Simulation summary

Formula & Space group & System & measured & Functional & Remark & Conduction-band effective mass [m0] \\
\hline
CdBeSSe & P3m1 & - & - & PBEsol & - & 0.15 \\
hexagonal ordered Ge$_{0.5}$Si$_{0.5}$C & P$\bar{6}$m2, #187 & - & - & PBE+D3(BJ) & - & 0.39 \\
tetragonal lithium indium oxide & - & +1% biaxial strain parallel to (001) & - & PBEsol & - & 0.29 \\
β-cristobalite SiO2 & I-42d & -1% uniaxial strain along [001] & SiO2 (amorphous): electron mass 0.5 m_e (film, tunnelling effective mass, thermally grown thin oxide, Fowler-Nordheim tunnelling) & WC & - & 0.56 \\
rhombohedral YRbS$_{2}$ & R$\bar{3}$m, #166 & - & - & PBEsol & - & 0.53 \\
zincblende indium phosphide & - & under 6 GPa pressure & InP (cubic, F-43m) at ambient pressure: electron mass 0.08 m_e & PBEsol & - & 0.07 \\
zinc-blende CdTe & F-43m & - & electron mass 0.11 m_e (298 K) & WC & - & 0.05 \\
trigonal ordered Sc$_{0.5}$In$_{0.5}$N & P3m1, #156 & - & - & WC & - & 0.20 \\
wurtzite CdSe & P63mc & -1% biaxial strain in the (0001) plane & unstrained CdSe (P63mc): electron mass 0.13 m_e (mean value) & PBE+D3(BJ) & - & 0.06 \\
tetragonal ordered Si$_{0.5}$Ge$_{0.5}$O$_{2}$ & I4$_{1}$md, #109 & - & - & PBE & - & 0.32 \\
rutile MgF2 & P42/mnm & - & - & PBEsol & - & 0.52 \\
B1 magnesium sulfide & - & +1% biaxial strain parallel to (001) & - & PBE & - & 0.35 \\
rhombohedral LuCsS$_{2}$ & R$\bar{3}$m, #166 & - & - & PBE & - & 0.46 \\
Mg3PbSe4 & P-43m & - & - & LDA & - & 0.91 \\
tetragonal GaSc$_{2}$N$_{3}$ & I4/mmm, #139 & - & - & LDA & doubtful: the gap is so narrow that the bands may be inverted & 0.22 \\
3C-SiC & F-43m & - & electron mass 0.31 m_e (zincblende) & PBE+D3 & doubtful & 0.29 \\
hexagonal diamond silicon & - & under 2 GPa pressure & Si (phase not stated) at ambient pressure: electron mass 0.19 m_e (lowest value of the anisotropic mass) & revPBE & - & 0.28 \\
rock-salt KCl & Fm-3m & at 2 GPa & KCl (Fm-3m) at ambient pressure: electron mass 0.92 m_e (polaron, cyclotron resonance) & LDA & - & 0.41 \\
trigonal HfSiC$_{2}$ & P3m1, #156 & [1$\bar{1}$00] axis strained uniaxially by -1.6% & - & r2SCAN & - & 0.34 \\
rutile SnO2 & P42/mnm & +2.25% biaxial strain in the (001) plane & unstrained SnO2 (P42/mnm): electron mass 0.3 m_e (density-of-states) & mBJ & - & 0.29 \\
B1 magnesium oxide & - & +1.5% [001]/[110] shear strain & - & PBEsol & - & 0.34 \\
hexagonal La2O2S & P-3m1 & +2.4% biaxial strain in the (0001) plane, other dimensions held & - & r2SCAN & - & 1.00 \\
trigonal Al$_{2}$ScN$_{3}$ & P3m1, #156 & - & - & PBE+D2 & - & 1.09 \\
cubic SrSe (strontium selenide) & Fm$\bar{3}$m, #225 & at the lattice parameters of BaSe & - & LDA & - & 0.19 \\